DFT results

crystal	symmetry	case	theory	surface energy [J/m²]
orthorhombic IrPdGe2(100)	Pmn2_1, orthorhombic	5.4 Å thick film	r2SCAN meta-GGA	1.56